First-principles data

Within r²SCAN, an O atom (bonded to 3 In and 1 Zn; 2.68 Å from the defect) at interstitial H (charge +1; as a hydroxyl; nearest metals Zn at 2.5 Å, In at 2.6 Å, In at 2.7 Å, In at 2.9 Å and In at 3.1 Å) in amorphous In-Zn oxide (In:Zn = 5:1) (remark: such values missed their lab check; a learned potential made the glass) is found to have an electric quadrupole coupling constant C_Q of the O-17 nucleus of -1.24 MHz and an EFG tensor asymmetry of 0.87.

Within DD-PBE0 on HSE06 geometries, substitutional Rh on the Mg site in magnesium oxide [Fm3̄m, No. 225] (charge +2, spin 1/2, about D4h symmetry) is found to have a sum of Mg atomic spin populations of 0.00 electrons, a sum of O atomic spin populations of 0.23 electrons and a sum of Rh atomic spin populations of 0.76 electrons.

Within r2SCAN+rVV10, a parallel-plate capacitor of wurtzite-type Al₀.₆₇Sc₀.₃₃N(0001) with both Mo(110) plates grounded (8 cation planes thick, ordered alloy with zigzag chains of the rarer cation, bcc Mo strained to fit the film, abrupt single-domain model, with Pt in place of the metal of the electrode's first plane at its top interface, at the bottom electrode) (remark: this method missed its lab check; an electrode reconstructed; includes any change in the interface's bonding) is found to have a ΔΦ_B for electrons (P away from electrode − P toward electrode) of -0.30 eV and an effective screening length λ_eff of -0.013 Å.

Within r2SCAN with semicore states, a Ga atom (bonded to 4 O at 1.82 to 1.89 Å) in amorphous In-Ga-Zn oxide (In:Ga:Zn = 2:3:1) (defect-free, quenched sample 3) (remark: such values missed their lab check; a learned potential made the glass) is found to have a ⁷¹Ga C_Q of 18.5 MHz.

Ag in place of one Mo atom 0.7 Å below the Mo(111) surface was studied in RPBE on rescaled rev-vdW-DF2 geometries (remark: the same calculation in rev-vdW-DF2 missed its lab check on pure metals), where its formation energy of substitutional Ag on the Mo site (referenced to the elemental solids) equals 0.98 eV and its segregation energy relative to the equivalent site 5.2 Å below the surface (negative if this site is favored) equals -1.29 eV.

Within r²SCAN, a free-standing 2.29 nm thick (100) film of ZrN [Fm-3m] (10 atomic layers) is found to have a DOS at E_F of 0.327 states/(eV atom).

Within r²SCAN, a freestanding (111) thin film (t = 0.64 nm) of tantalum carbide [Fm3̄m, No. 225] (5 atomic layers, both faces Ta-terminated) (remark: this method missed its lab check on elements' work functions) is found to have a WF of 4.92 eV.

Within ωB97X-D3(BJ), the product complex of the gas-phase protolysis TaCp(CO)4 + N2H4 → Ta(NH2NH)(CO)4 + CpH (singlet) is found to have a d(Ta–C) for the bond broken by the reaction of 2.95 Å, a MBO of the Ta–C bond that breaks in the reaction of 0.34, a d(H–N) for the bond broken by the reaction of 2.66 Å, a MBO of the H–N bond that breaks in the reaction of 0.00, a d(Ta–N) for the bond formed by the reaction of 2.09 Å and a Mayer bond order for the tantalum–nitrogen bond established in the course of the reaction of 1.30.

Zn on Al's site next to a vacancy of O in alpha-Al2O3 [R-3c] (charge +2, spin 1/2, about C1 symmetry, nucleus: O with 3 Al at 1.84 to 2.03 Å and 1 Zn at 2.01 Å, 2.55 Å from the atom with the most spin) was studied in r2SCAN on HSE06 geometries (remark: the sign means little, as η is near 1), where its nuclear quadrupole coupling constant of ¹⁷O equals -4.19 MHz.

Within HSE06, an interfacial N dangling bond backed by two Si and one Ga, with F added, in Si₃N₄ on the polar faces of GaN (1.4 Å into the amorphous Si3N4 from interface 1, the Ga face, (0001), of GaN against Si3N4) (remark: one site in one model; the site was built around H, so may be tight; a lower structure may be missing; not checked against measurements) is found to have a binding energy of F referenced to interstitial F (4.7 Å into the amorphous Si₃N₄), Fermi energy at mid-gap of GaN, positive = bound of -1.47 eV and a binding energy of F relative to an interstitial F 4.7 Å into the amorphous Si₃N₄, E_F at the conduction-band minimum of GaN (positive = bound) of -4.68 eV.

Within optB88-vdW on rev-vdW-DF2 geometries, an ordered monolayer of the phosphonic acid C10H6F17O3P (R-PO(OH)2 → RPO3* + H2, R = 1H,1H,2H,2H-perfluorodecyl) on clean Co(0001) (3.81 molecules per nm², 2 per cell) (remark: not checked against measurements; uncertain by about 0.2 μB) is found to have a spin moment change Δm_s of the FM slab on coating of 0.2 μB per molecule.

Within HSE06-D3(BJ)//r2SCAN+rVV10, the etch step (*N)2SiF2 + HF(g) + HF(g) → (*N)SiF3 + *NH + HF(g) (HF breaking the Si-N back bond, with a second HF as the proton's relay; once the site has reacted with 1 HF; the site also has a dative bond to *NH2) on β-Si3N4(0001) with 6.0 F and 6.0 NH per nm² (1.50 nm² cell) (remark: one edge is a state of the slab's back; other bonds change too) is found to have a calculated electronic gap of the thin product slab (surface states included, no gas-phase products present) of 5.02 eV, a vacuum-aligned highest occupied level of the product slab, free of gaseous products of -7.11 eV and a slab LUMO energy vs. vacuum after reaction, with any gas-phase product removed of -2.09 eV.